First-principles data

## BaAl4S7 (Pmn21)
G0W0 with the Bethe-Salpeter equation (from r2SCAN) results
lowest direct excitonic transition energy from G₀W₀ and the Bethe–Salpeter equation: 4.85 eV
computed binding energy of the exciton associated with the optical gap: 0.41 eV

## La2O2Te (#139)
G0W0 with the Bethe-Salpeter equation (from r2SCAN) results
lowest direct excitonic transition energy from G₀W₀ and the Bethe–Salpeter equation: 3.68 eV
computed binding energy of the exciton associated with the optical gap: 0.24 eV

## SrWN3 (#14)
G0W0 with the Bethe-Salpeter equation (from r2SCAN) results
lowest direct excitonic transition energy from G₀W₀ and the Bethe–Salpeter equation: 2.23 eV
binding energy Eb of the lowest singlet exciton (G₀W₀ bands): 0.339 eV

## Sc2ZrWO8 (#82)
G0W0 with the Bethe-Salpeter equation (from r2SCAN) results
lowest direct excitonic transition energy from G₀W₀ and the Bethe–Salpeter equation: 4.05 eV
computed binding energy of the exciton associated with the optical gap: 0.72 eV